the reaction SiH4* → SiH3* + H* on Ru(0001) precovered with 11.8 Si per nm², 1.02 nm² cell / r2SCAN+rVV10//rev-vdW-DF2 (remark: not checked against measurements; an adsorbed state may be short-lived; the surface itself rearranges; the layer rearranges into a lower form than its reference; the layer has a lower arrangement that the search missed) / reaction energy with each species adsorbed separately: -1.79 eV
reaction Si2H6* → 2 SiH3* on Si-terminated C49-TiSi2(021) (axes a < c < b) / RPBE//rev-vdW-DF2 (remark: not checked against measurements) / reaction energy with each species adsorbed separately: -1.39 eV
reaction Ir(cyclo[C(CHCH3)CHCHCHCH])* → Ir* + cyclo[C(CHCH3)CHCHCHCH]* on Ir(111) precovered with 5.8 O per nm², periodic surface cell of 1.03 square nanometres / rev-vdW-DF2 (remark: this method puts whole depositions too far uphill) / reaction energy with each species adsorbed separately: -0.33 eV
H atom transfer from adsorbed Si2H6 to the Si-terminated TaSi2(10-12) surface, leaving SiH3SiH2* / optB88-vdW//rev-vdW-DF2 (remark: not checked against measurements; an adsorbate has partly split) / reaction energy with each species adsorbed separately: -0.29 eV